First-principles data

Compound	Space group	System	Functional	Formation enthalpy [eV/atom]	expt.
ReMn	P-6m2	no spin	r2SCAN	0.36	-
LiCu3Al4Te8	P-4	-	r2SCAN	-0.53	-
YAl3Se6	P-31m	-	r²SCAN+rVV10	-1.25	-
CoSe	P-3m1	-	r²SCAN+rVV10	-0.20	CoSe (P63/mmc): formation enthalpy = -14.6 kcal/mol (298 K)
Zn2Ga3Ge5	P-3m1	-	PBEsol	0.04	-
CoSe2	Pbca	-	r2SCAN	-0.32	CoSe2 (phase not stated): formation enthalpy = -118.4 kJ/mol (298.15 K, direct synthesis calorimetry)
Ba(O2)3	C2/c	-	r2SCAN	-0.83	-
Au4Cd3Si	I4/mmm	-	r²SCAN+rVV10	0.02	-
α-RbN3	-	spin-paired calculation	r2SCAN	-0.18	RbN3 (I4/mcm): formation enthalpy = -0.42 kJ/mol, or -0.0011 eV/atom (298 K)
InTiWN2	P4/nmm	-	r2SCAN	-0.71	-
YCr2Mo5O12	R3	-	r²SCAN+U	-2.26	-
RuO3	R-3c	-	r²SCAN+rVV10	-0.81	-
Hf5Ti2B2	I4/mmm	-	r2SCAN	-0.16	-
Sr2MgIn2N4	P2_1/c	-	r2SCAN	-0.56	-
Cr2VO5	C2/c	-	r²SCAN+U	-2.38	-
Zr3Nb2Ge3	Cmcm	-	r2SCAN	-0.80	-
Fe5OsAl2	P-4m2	-	r2SCAN	-0.17	-
SrCuO	P4/nmm	-	r2SCAN	-1.93	-
HfTi2C2	R-3m	-	r2SCAN	-0.84	-
ScIrSbTe5	P21/m	-	r2SCAN	-0.59	-
CuPt-ordered InSb0.5As0.5	-	-	r²SCAN+rVV10	-0.25	-
YCu5O4	C2/c	-	r²SCAN+rVV10	-1.33	-
ThCu5Sb3	P2_1/m	-	r²SCAN+rVV10	-0.21	-
Sc3AlCrN5	P3m1	-	r2SCAN	-1.67	-